DFT results

BEEF-vdW on rescaled rev-vdW-DF2 geometries predicts that outward diffusion of S at the Si-terminated C49-TiSi2(021) surface (axes a < c < b, 1.2 S atoms/nm², from its most stable site 2.37 to 4.73 Å deep to that up to 2.37 Å deep) (remark: not checked against measurements; the real surface would probably be partly covered by its own adatoms; metastable, as a structure with a displaced host atom lies over 1 eV lower) has an overall energy barrier without zero-point correction of 0.99 eV.
RPBE//r2SCAN+rVV10 predicts that the reaction O-H* + Zr(NMe2)4 → O-Zr(NMe2)3* + HNMe2 (first ligand exchange) on monoclinic ZrO2(-111) ALD starting surface with 4.5 bridging hydroxyls (OH) per nm² (1.33 nm² slab cell) (remark: r2SCAN+rVV10 missed its lab check on barriers; a higher saddle may lie on the way; a lower path may exist; the path ends above the lowest product, and the step's own rise may be far lower) has an overall kinetic barrier for reaction and desorption (largest cumulative climb between any state and a later one) of 1.14 eV.